DFT results

The (100) facet of magnesium zinc sulfide Mg2Zn3S5 [Imm2, no. 44] (5.8 Å thick film) was studied in r2SCAN+D4, where its E_vac − E_VBM equals 6.28 eV.
The (100) facet of Al2SSe2 [Imm2, no. 44] (11.4 Å thick film) was studied in LDA, where its E_vac − E_VBM equals 6.49 eV.
Within GGA-PBEsol, a sheet of ScOCl is found to have an E_vac − E_VBM of 8.29 eV.
Within r2SCAN+rVV10, the (11-20) facet of rubidium potassium sodium arsenide RbK3Na2As2 [P3m1, no. 156] (5.3 Å thick film) is found to have an E_vac − E_VBM of 2.27 eV.
An ultrathin sheet of indium gallium telluride InGa2Te3 [C2/m, no. 12] (number of layers: 2) was studied in LDA, where its E_vac − E_VBM equals 5.24 eV.
The (11-20) surface of CsGaBiH [P3m1] (11.3 Å film) was studied in HSE, where its E_vac − E_VBM equals 3.93 eV.
Within r²SCAN, the (010) surface of CsNa2F3 [Immm] (11.4 Å film) is found to have an E_vac − E_VBM of 6.35 eV.
Within r2SCAN+D3(BJ), a sheet of PdSnS4 [P2/m] (1 layer) is found to have an E_vac − E_VBM of 6.56 eV.